DFT results

## corundum (Al2O3), Cd-on-Al substitution (Cd_Al), charge 0, spin 1/2, about C1 symmetry, nucleus: Al with 6 O at 1.84 to 1.97 Å, 1.89 Å from the atom with the most spin
HSE06 results
aluminum-27 nuclear quadrupole coupling eQV_zz/h: -2.79 MHz
EFG asymmetry parameter η: 0.55
atomic spin population (Voronoi partitioning): -0.004 electrons
spin-up minus spin-down s occupation in the atom's PAW sphere: -0.001 electrons
net p-electron spin within the atom's projector augmented-wave sphere: -0.002 electrons
d-projected spin magnetization within the atom's PAW sphere: -0.001 electrons

## w-AlN, vanadium-on-Al substitution, charge +1, spin 1/2, about Cs symmetry, nucleus: Al with 4 N at 1.87 to 1.92 Å, 3.15 Å from the atom with the most spin, mean of 2 alike
HSE06 results
remark: sensitive to the k-mesh
aluminum-27 nuclear quadrupole coupling eQV_zz/h: 3.68 MHz
EFG asymmetry parameter η: 0.72
atomic spin population (Voronoi partitioning): 0.004 electrons
spin-up minus spin-down s occupation in the atom's PAW sphere: 0.001 electrons
net p-electron spin within the atom's projector augmented-wave sphere: 0.002 electrons